Simulation summary

r2SCAN-D4//ωB97X-D3(BJ) gives an intermediate of the gas-phase ligand exchange Co(CH2CHCH2)(CO)3 + Al(C2H5)3 → Co(C2H5)(CO)3 + Al(CH2CHCH2)(C2H5)2 (singlet, with both the old and the new bonds) (remark: not checked against measurements) an enthalpy at 298 K with respect to the infinitely separated reactants of 46.4 kJ/mol.
rev-vdW-DF2//r2SCAN+rVV10 predicts that iPrOH adsorbed on chlorinated rutile TiO2(110), with 2.6 terminal Cl and 2.6 bridging Cl per nm² (coverage 0.87 per nm², intact) (remark: not checked against measurements; depends on the slab's thickness) has a ΔE_ads (negative means binding) of -1.41 eV.
r2SCAN with semicore states predicts that an O atom (bonded to 3 In and 1 Zn at 1.97 to 2.35 Å) in a-InZnO (In:Zn = 2:1) (defect-free, quenched sample 6) (remark: such values missed their lab check; a learned potential made the glass) has a ¹⁷O QCC (C_Q) of 5.40 MHz.
RPBE//r2SCAN+rVV10 predicts that initially clean rutile SnO2(110) with 1.6 adsorbed HF molecules per nm² (1.29 nm² cell) (remark: sensitive to the slab's thickness) has an E_vac(modified) − E_vac(unmodified), each relative to the potential deep in the slab of 0.09 eV.
HSE06 on r2SCAN geometries predicts that a Ga atom (bonded to 5 O; 3.68 Å from the defect) at interstitial H (charge -1; as a hydroxyl; nearest metals Zn at 2.5 Å, Ga at 2.5 Å, Ga at 2.5 Å, Ga at 2.6 Å and Ga at 2.8 Å) in a-GaZnO (Ga:Zn = 5:1) (remark: such values missed their lab check; a learned potential made the glass; metals trap two of the electrons; includes a lasting rearrangement of the glass) has a nuclear quadrupole coupling constant C_Q of ⁷¹Ga of -16.8 MHz.
r2SCAN+rVV10 predicts that a gain peak (mostly the wag of CH2 bonded to two C) in the infrared difference spectrum (after less before, reacting groups only, field normal to the surface, 20 cm-1 line width) of the step N-H* + Si(nPr)(OMe)3 → N-Si(nPr)(OMe)2* + MeOH on β-phase Si3N4 (0001) surface with areal densities of 6.0 NH2/nm² and 6.0 NH/nm² (1.5 nm² cell) (remark: not checked against measurements; the product may have lower forms) has an IR band strength gained per cell, quoted for a single line with the same peak height of 2.1 km/mol.
a collision-limit estimate on r2SCAN-D4//PBE0-D3(BJ) gives the gas-phase reaction W(CO)5(NMe3) → W(CO)4(NMe3) + CO (remark: not checked against measurements) an upper bound on log10(k∞/s⁻¹) at 200 °C of -2.0, an upper bound on log10(k∞/s⁻¹) at 300 °C of 1.6 and an upper bound on log10(k∞/s⁻¹) at 400 °C of 4.0.
r2SCAN+rVV10 predicts that Nb_3 on clean Ge(100)-p(2×2) with buckled dimers (lowest heaped or upright form) (remark: may include a change of the surface itself; an atom lies within the surface) has a closest Nb···Nb contact within the cluster of 2.52 angstrom, a nearest-neighbor distance to a surface Ge atom of 2.67 angstrom, a cluster charge by Bader (QTAIM) partitioning of 2.43 e, a sum of the Hirshfeld spin moments of the cluster atoms of 0.0 Bohr magnetons and a cluster–support adhesion energy, E_adh (gas-phase cluster fixed in the adsorbed geometry as reference, positive for binding) of 11.51 eV.
r2SCAN on HSE06 geometries gives a pair made of Ca substituting for Y and Al substituting for Y (CaY–AlY) in cubic yttrium oxide (charge 0, spin 1/2, on the Y site with 6 O at a mean 2.28 Å and the Y site with 6 O at a mean 2.28 Å, about C1 symmetry, nucleus: Y with 6 O at 2.24 to 2.35 Å, 5.0 Å from the atom with the most spin) (remark: a lower, rearranged state exists) an integrated spin magnetization in the atom's Voronoi volume of 0.002 electrons.
PBEsol ΔSCF on r2SCAN+rVV10 geometries gives a surface O atom (bonded to Hf, and to O of the adsorbate; 0.1 Å below the adsorbate-free surface's top heavy atom) beside intact adsorbed RuO4 on clean m-HfO2(001) (coverage 0.95 per nm²) (remark: its lab check passed, but had no case like this; the surface is metastable, as it has a lower form; a bond of the surface opens; less sure, as electrons probably drifted into a level that the hole pulls down) an O 1s core-level binding energy (CLBE, from the surface's pre-adsorption vacuum level, aligned to one measured peak) of 537.65 eV and an O 1s chemical shift referenced to the substrate's own O 1s line of 1.47 eV.
r²SCAN gives an O atom (bonded to 1 Ga and 2 Zn; 3.86 Å from the defect) at an O vacancy holding two H (charge +2; as one H on metal and a hydroxyl; the missing O was bonded to 2 Ga and 1 Zn; nearest metals Ga at 1.8 Å, Ga at 1.9 Å, Zn at 3.2 Å, Ga at 3.4 Å and Ga at 3.5 Å) in a-GaZnO (Ga:Zn = 2:1) (remark: not checked against measurements; a learned potential made the glass; without the cell's charged background, about 0.2 eV higher per unit of positive charge; with the core hole its sign may differ) an initial-state O 1s core-level binding energy shift relative to the O average in the defect-free film of -0.13 eV and an initial-state contribution to the O 1s binding energy shift, referenced to the same atom with no defect present of 0.11 eV.
r²SCAN gives antisite Te on the Cd sublattice (TeCd) in cubic cadmium telluride (charge 0) a Bader partial charge q on one cadmium atom lying 5.0 Å from the defect center of 0.58 e and a 2-atom average of the Cd net atomic charge (Bader) at 5.1 Å from the defect center of 0.58 e.